Computed values

- rhombohedral ordered Sn<sub>0.6</sub>Ge<sub>0.2</sub>Si<sub>0.2</sub> [R3m, no. 160], +5.4% shear strain between [1-100] and [0001]: r2SCAN meta-GGA (remark: without LO-TO splitting) highest Γ-point phonon frequency 359 cm^-1